1. adsorbed Si₃H₈ + adsorbed Cl → adsorbed SiH₃SiH₂SiH₂ + adsorbed HCl on Si-terminated NiSi₂(111): optB88-vdW//rev-vdW-DF2 (remark: the same calculation in rev-vdW-DF2 missed its lab check) activation energy Ea (reference: reactants adsorbed separately) 1.56 eV
2. an interstitial N2 molecule in amorphous In-Ga-Zn oxide (In:Ga:Zn = 3:2:1), at a site beside a void where it rests at charge 0 as an N2 molecule, with N bonded to no metal, and N bonded to no metal, Fermi level at the conduction band minimum, against N2 gas: HSE06 (relaxed in HSE06) (remark: a learned potential made the glass; not checked against measurements; without dispersion; one site in one model) E_f (q = 0) 1.64 eV
3. the reaction CH3F* → CH3* + F* on Si-terminated CoSi2(111): rev-vdW-DF2 (remark: not checked against measurements) ΔE_rxn (species adsorbed separately) -1.90 eV
4. surface reaction CH₃CH(CH₃)NCHCNC(CH₂)CH₃_ads → CH₃CH(CH₃)NCHCNC(CH₂)CH₂_ads + H_ads on single-crystal Ni(111): r2SCAN+rVV10//rev-vdW-DF2 (remark: not checked against measurements; its magnetic state may differ from rev-vdW-DF2's) ΔE_rxn (species adsorbed separately) -0.10 eV
5. Co solute at the Σ9 (114)[11̄0] STGB in fcc Cu, replacing Cu, 3.69 solute atoms per nm²: LDA (remark: a lower structure may exist; the solute's site lies off the boundary plane) local magnetic moment on the Co solute 1.49 μB
6. amorphous mixed oxide of indium, gallium and zinc in the atomic proportions 4:1:1, O atom (neighbours Ga at 1.82 Å (which has 4 O), In at 2.06 Å (4 O), In at 2.08 Å (6 O)), sample 2, generated by quenching, no defect introduced, smeared by 1 eV, energy axis anchored to the peak position measured for ZnO: r2SCAN with half a core hole (remark: not checked against measurements; a learned potential made the glass) σ_peak (O K-edge absorption, 1st of 3 peaks) 1.24 Mb, O K-edge XAS peak cross-section (peak 2 of 3) 1.13 Mb, O K-edge NEXAFS cross section at the 3rd of 3 maxima 0.51 Mb
7. amorphous In-Ga-Zn oxide (In:Ga:Zn = 2:2:1), O atom (neighbours Ga at 1.83 Å (which has 4 O), Ga at 1.87 Å (4 O), In at 2.32 Å (6 O)), defect-free, quenched sample 1, 1 eV broadening, energy scale calibrated to ZnO's measured peak: r2SCAN with half a core hole (remark: such values missed their lab check; a learned potential made the glass) O K-edge XANES onset energy at σ = 0.25 Mb 532.24 eV, center of mass of the O K-edge XAS spectrum between 528 and 548 eV 539.08 eV, photon energy of the 1st of 3 absorption maxima at the oxygen K edge 534.3 eV, O K-edge XAS peak position (peak 2 of 3) 538.0 eV, hν at O K-edge XAS peak 3 of 3 544.9 eV
8. bare Rh(111) surface, reaction BCl3 → BCl2* + Cl* (dissociative adsorption), surface cell area 0.99 nm²: r2SCAN+rVV10 (remark: r2SCAN+rVV10's magnetism here may be an artefact) TS bond length of the B–Cl bond that is cleaved 2.21 Å, lower bound on ν_imag at the transition state 175 cm^-1
9. SiC (space group #216), antiphase boundary on (110), laterally displaced from the ideal geometry, in-plane biaxial strain ε = −2%, periodic faults 30 Å apart: HSE06 on r2SCAN geometries (remark: not checked against measurements) calculated bandgap of the fault-free crystal 1.980 eV
10. bare NiSi(010), in the setting Pnma, whose b is the shortest axis, reaction MoOCl4 → MoOCl3* + Cl*, 1.13 nm² cell: rev-vdW-DF2//r2SCAN+rVV10 (remark: r2SCAN+rVV10 missed its lab check on barriers; a structure isn't fully relaxed; the path was followed in a higher electronic state; the slab has a lower form) energy barrier with respect to the adsorbed state 0.05 eV, ETS − E(separated reactants) -3.59 eV
11. Ir(C₂H₅)Cl₂···Zn(C₂H₅)Cl product complex formed by gas-phase ligand exchange between IrCl₃ and Zn(C₂H₅)₂, multiplicity = 3: ωB97X-D3(BJ) ΔS(298 K, 1 bar) relative to separated reactants -173.2 J/(mol K), bond length d_Cl–Zn of the additional bond between the two reacting species 2.39 Å, Cl-Zn Mayer bond order (extra bond between the reactants) 0.46, total Hirshfeld charge of the reactant 1 fragment -0.23 e, excess of spin-up over spin-down electrons on the first reactant's atoms 1.90
12. polar orthorhombic (Pca21) ZrO2 with Sc on 6.25% of the cation sites and compensating vacancies on 1.56% of the O sites, (001) film at -3% biaxial strain, one quasi-random Zr30Sc2O63 cell, uniform polarization reversal with oxygen crossing the cation planes, through Pbcm: HSE06 on r2SCAN+rVV10 geometries (remark: not checked against measurements) activation barrier for ferroelectric switching 122.3 meV per formula unit